{"formula": "YSc2N3", "sg": "Pmmn, #59", "xc": "BEEF-vdW", "remark": "doubtful: the gap is so narrow that the bands may be crossed or inverted", "theoretical band-gap energy [eV]": 0.12}
{"formula": "Zn3Sn5O8", "sg": "P4mm, #99", "xc": "HSE06 hybrid DFT", "theoretical band-gap energy [eV]": 1.78}